## Ag4P2S7 (C2/c), (110) surface, ending in S over Ag and 2 S
r2SCAN results
surface energy: 0.27 J/m2

## Ti2OF5 (I4/mmm), (110) surface, ending in half a plane of F over Ti2OF3
r2SCAN results
surface energy: 0.55 J/m2

## Ba3Au2 (10-11) (R-3), top layer BaAu, then Ba
r2SCAN results
surface energy: 0.38 J/m2

## SmPdAl (Pnma), (101) surface, ending in Sm over Pd
r2SCAN results
surface energy: 1.14 J/m2

## Zr8CN2 (001) (C2/m), top layer Zr4N, then C
r2SCAN results
surface energy: 1.63 J/m2

## BaLa2FeS5 (112) (I4/mcm), top layer half a plane of Fe2S2, then S
r2SCAN results
surface energy: 0.60 J/m2

## Nb10Si7 (10-10) (P-31m), top layer 2 Si, then 2 Nb
r2SCAN results
surface energy: 2.27 J/m2

## cubic perovskite SrNbO3 (Pm-3m), (210) surface, ending in half a plane of SrO over NbO2
r2SCAN results
surface energy: 1.48 J/m2

## ZrRhGe (101) (Pnma), top layer Ge, then Zr
r2SCAN results
surface energy: 1.84 J/m2

## SrAg2 (101) (Imma), top layer Sr, then 2 Ag
r2SCAN results
surface energy: 0.86 J/m2

## NiAs-type MoN (P63/mmc), (10-11) surface, ending in half a plane of Mo over N
r2SCAN results
surface energy: 2.27 J/m2

## AuPO4 (gold(III) phosphate) (C2/c), (11-1) facet, top layer O (out of PO2), then PO (out of PO2) and O
r2SCAN results
surface energy: 0.67 J/m2

## Sc6MoO12 (11-20) (R-3), top layer Sc, then O, O, Sc and O
r2SCAN results
surface energy: 1.29 J/m2

## elpasolite Cs2KFeF6 (111), top layer half a plane of K, then Cs
r2SCAN+U results
surface energy: 0.39 J/m2

## CaSn (001) (Cmcm), top layer CaSn, then CaSn
r2SCAN results
surface energy: 0.64 J/m2

## Sr2V3O8 (31-1) (C2/m), top layer O, then O and V
r2SCAN+U results
surface energy: 0.51 J/m2

## Ba5ZrN4F2 (100) (Amm2), top layer half a plane of BaF2, then Ba2N
r2SCAN results
surface energy: 0.55 J/m2

## Ni4Au2Si7 (C2/m), (001) surface, ending in half a plane of Si over Au
r2SCAN results
surface energy: 1.62 J/m2

## Mg2V2O7 (P-1), (01-1) surface, ending in O over O
r2SCAN results
surface energy: 0.88 J/m2

## tetragonal platinum(II) oxide (110), top layer half a plane of O, then Pt
r2SCAN results
surface energy: 1.39 J/m2

## La5Ru2Sn (001) (I4/mcm), top layer half a plane of Sn, then 2 La
r2SCAN results
surface energy: 0.77 J/m2

## LaSbTe (001) (P4/nmm), top layer Te, then La
r2SCAN+rVV10 results
surface energy: 0.48 J/m2

## ordered Mg0.25Zn0.75Se (100) (P-43m), top layer half a plane of Zn, then 2 Se
r2SCAN results
surface energy: 0.56 J/m2

## BaUO4 (barium uranate) (Pbcm), (102) facet, top layer O, then O and 2 O
r2SCAN results
surface energy: 0.74 J/m2

## TbCo2Si2 (101) (I4/mmm), top layer half a plane of Tb, then Co
r2SCAN results
surface energy: 2.33 J/m2

## K2NiF4-type Ba2RuO4 (001), top layer O, then Ba
r2SCAN results
surface energy: 0.47 J/m2

## TbMnSi (P4/nmm), (103) surface, ending in Si over Tb, Mn and Si
r2SCAN results
surface energy: 1.59 J/m2

## In(SeO3)(OH) (P-1), (010) facet, top layer 2 O, then Se
r2SCAN results
surface energy: 0.28 J/m2

## orthorhombic cesium lead bromide (001), top layer Br, then Cs
r2SCAN+rVV10 results
surface energy: 0.24 J/m2

## cesium silver antimony chloride double perovskite (100), top layer half a plane of Cs2Cl2, then AgSbCl4
r2SCAN+rVV10 results
surface energy: 0.33 J/m2

## SrMgSbF (P4/nmm), (101) surface, ending in Sr over MgF
r2SCAN results
surface energy: 0.59 J/m2

## CuTaO3 (C2/m), (001) surface, ending in half a plane of Cu over O
r2SCAN results
surface energy: 0.84 J/m2